monoclinic HfO2 (P21/c), interstitial H next to interstitial N, charge -1, spin 1/2, about C1 symmetry, nucleus: Hf with 7 O at 2.05 to 2.33 Å and 1 N at 2.28 Å, 2.28 Å from the atom with the most spin by r2SCAN on HSE06 geometries (remark: this charge is never the stable one; the isotropic part lacks core polarization) -> isotropic hyperfine coupling constant of ¹⁷⁷Hf -17.7 MHz, axial part (A∥ − A_iso)/2 of the ¹⁷⁷Hf hyperfine tensor 2.07 MHz
HfZrO4 (Pc), C on O's site next to a vacancy of O, polar orthorhombic phase, Hf and Zr in alternate (001) planes, charge +1, spin 1/2, on the O site with 2 Hf and 2 Zr at a mean 2.19 Å and the O site with 2 Hf and 2 Zr at a mean 2.19 Å, about C1 symmetry, nucleus: Hf with 5 O at 2.04 to 2.20 Å and 1 C at 2.19 Å, 2.19 Å from the atom with the most spin by r2SCAN on HSE06 geometries (remark: this charge is never the stable one; the isotropic part lacks core polarization) -> isotropic hyperfine coupling constant of ¹⁷⁷Hf -28.4 MHz, axial part (A∥ − A_iso)/2 of the ¹⁷⁷Hf hyperfine tensor 0.97 MHz